crystal  symmetry  functional  theoretical E<sub>g</sub> (G0W0, no excitonic correction) [eV]
wolframite-type TaScO<sub>4</sub>  P2/c  G₀W₀@r²SCAN, before the exciton  6.35
In<sub>2</sub>MgC<sub>2</sub>  P-3m1  G₀W₀@r²SCAN, before the exciton  0.40
WTiY<sub>2</sub>O<sub>8</sub>  C2  G₀W₀@r²SCAN, before the exciton  4.81
CaSi<sub>7</sub>N<sub>10</sub>  Pc  G₀W₀@r²SCAN, before the exciton  5.77
Ca<sub>6</sub>N<sub>3</sub>ClF<sub>2</sub>  P-3m1  G₀W₀@r²SCAN, before the exciton  3.67
MgSr<sub>2</sub>BaSi<sub>2</sub>O<sub>8</sub>  P-3m1  G₀W₀@r²SCAN, before the exciton  7.85
AlAgGeSe<sub>4</sub>  I-4  G₀W₀@r²SCAN, before the exciton  2.62
ZrHf<sub>7</sub>O<sub>16</sub>  P1  G₀W₀@r²SCAN, before the exciton  6.38
C<sub>15</sub>H<sub>14</sub>ON<sub>2</sub>  P-1  G₀W₀@r²SCAN, before the exciton  6.41
GeSeS  P21/c  G₀W₀@r²SCAN, before the exciton  3.40
Al<sub>2</sub>SrO<sub>4</sub>  P2<sub>1</sub>  G₀W₀@r²SCAN, before the exciton  7.33
CsPO<sub>3</sub>  P2<sub>1</sub>/c  G₀W₀@r²SCAN, before the exciton  8.85